Calculated properties

Hf2Zr3NbN6 in P3m1, W at the Nb position, 1 out of 4 by DFT-PBEsol -> ΔE_sub 2.3 eV
ordered Ta0.5Nb0.5MoP2 in Amm2, Pb at the Mo position (site 1 of 2), 1 out of 6 by DFT-r2SCAN -> ΔE_sub 5.1 eV
PtPdSi2 in Pmc2_1, As at the Si position (next to 4 Pd, 2 Pt and 2 Si), 1 out of 16 by MACE-MPA-0 (machine-learned potential) -> ΔE_sub 0.7 eV
Ba2CuHgS4 in P4/mmm, P substituting for S (5-fold site), 1 in 16 by revPBE (remark: doubtful: it includes the strain energy of another functional's geometry) -> ΔE_sub 2.1 eV
ZrSn2SSe5 in P3m1, Al at the Sn position (site 2 of 2), 1 out of 8 by PET-OMat-S+D3(BJ) (machine-learned potential) -> ΔE_sub -0.4 eV
6R-TaS2 in R3m, P at the S position (site 4 of 4), 1 out of 16 by rVV10 -> ΔE_sub 1.9 eV
ordered Al0.75In0.25 in I4/mmm, Sn at the Al position (site 2 of 2), 1 out of 24 by DFT-PBEsol -> ΔE_sub 0.3 eV
Ir3Ge7-type Mo3Sb7, Ge at the Sb position (7-fold site), 1 out of 28 by MACE-MPA-0 (machine-learned potential) -> ΔE_sub 0.1 eV
ordered In0.4Ga0.4Al0.2P in Cm, Mg at the In position (site 1 of 2), 1 out of 6 by DFT-PBEsol -> ΔE_sub 0.1 eV
ordered AlP0.5As0.5 in P3m1, Ge at the P position, (0001)-oriented, in-plane biaxial strain of +1.2%, 1 of 9 sites doped by PBEsol+D3(BJ) (remark: doubtful: it includes the strain energy of another functional's geometry) -> ΔE_sub 2.1 eV
cubic Laves phase NbCo2, Zr at the Nb position, 1 out of 8 by optB88-vdW (remark: doubtful: it includes the strain energy of another functional's geometry) -> ΔE_sub -0.5 eV
half-Heusler TaRuSb, Ir at the Ru position, 1 out of 8 by PET-OMat-S (machine-learned potential) -> ΔE_sub -0.4 eV